Q: What does rVV10 give for CSe₂ (Pbcn, orthorhombic)?
A: The energy difference ΔE with respect to the P42/mnm phase is -13.48 meV/atom.

Q: What does MACE-MPA-0 (machine-learned potential) give for 2H-TaS₂ (remark: doubtful: it includes the strain energy of another functional's geometry)?
A: The energy difference ΔE with respect to the P42/mnm phase is -170.8 meV/atom.